Calculated properties

| Formula | Symmetry | System | Theory | EA [eV] |
|---|---|---|---|---|
| strontium zirconium fluoride (SrZrF₆) | Cmme | (111)-oriented surface, terminated by F (out of SrF), with F, F, Sr (out of SrF) and ZrF beneath, from the bulk band edges | hybrid DFT (HSE06) | 2.00 |
| Ga4Sb3As | P-43m | (210) surface, ending in Ga over SbAs, from the bulk band edges | r2SCAN+rVV10 | 4.47 |
| rubidium magnesium chloride (RbMgCl₃) | P6₃/mmc | (101̄0)-oriented surface, terminated by half a layer of Rb₂Cl₂, with 2 Cl beneath, from the bulk band edges | hybrid DFT (HSE06) | 0.96 |
| MgCuP | Pnma | (210) surface, ending in P over Mg, from the bulk band edges | DFT (r2SCAN) | 3.81 |
| Sc₂Se₂O₁₀Te(100) slab | P2₁/c | terminated by half a layer of O, with half a layer of O and Te beneath, from the bulk band edges | DFT (r2SCAN) | 3.17 |
| skutterudite IrP₃(110) slab | Im3̄ | terminated by half a layer of P, with 2 P beneath, from the bulk band edges | hybrid DFT (HSE06) | 3.83 |
| Co₃B₇O₁₃Cl(112̄0) slab | R3c | terminated by half a layer of O, with B (out of B₂O₂), O, half a layer of Co₂O₂, half a layer of B, half a layer of Co₂O₂, O, BO₂ (out of B₂O₂), half a layer of O and 4 O beneath, from the bulk band edges | hybrid DFT (HSE06) | 2.50 |
| yttrium ruthenium oxide (Y₅Ru₂O₁₂) | C2/m | (100)-oriented surface, Y-terminated, with Y and 2 O beneath, from the bulk band edges | DFT (r2SCAN) | 2.29 |